DFT results

formula  case  functional  remark  d_TS(Cl-H), breaking bond [Å]  transition-state net Bader charge of the adsorbate [e]  zero-point energy correction to the forward activation energy [eV]
HCl* → Cl* + H*, RhAl(110), Al/Rh-terminated, 8.9 O·nm⁻² pre-adsorbed  periodic surface cell of 1.01 square nanometres  rev-vdW-DF2  the saddle has no imaginary mode on a rigid slab; the surface itself rearranges; may include a further rebuilding of the surface  1.40  -0.14  -0.05